First-principles data

Calculations on As segregated at the Σ9 (114)[1-10] symmetric tilt grain boundary in bcc Mo (lowest-energy interstitial site, one solute atom per 0.84 nm²) with DFT (r2SCAN) (remark: this method missed its lab check) yield a segregation energy relative to a substitutional site in bulk Mo (negative = favorable segregation) of -0.95 eV.
With DFT (r2SCAN), we obtain for Hf at the Mo/TiN coincidence phase boundary, (110) plane of Mo against the N-terminated (111) plane of TiN (solute on the most compressed Mo site, one per 0.98 nm², 14:13 cell match, 0.8° rotation, TiN strain 0.2% and -2.7%) (remark: not checked against measurements; an idealized interface, with no sites tried inside the TiN) a segregation energy relative to a substitutional site in bulk Mo (negative = favorable segregation) of -1.28 eV.
With DFT (r2SCAN), we obtain for Ga at the Mo(110)/β-Si<sub>3</sub>N<sub>4</sub>(0001) coincidence interface (solute coverage 1 atom per 1.05 nm², 15:2 coincidence cell, 19.5° rotation, Si<sub>3</sub>N<sub>4</sub> strained 3.6% and 1.5%) (remark: not checked against measurements; an idealized interface, with no sites tried inside the Si3N4) an impurity segregation energy from substitutional solution in bulk molybdenum, energetically most favourable site (negative if bound) of -0.65 eV.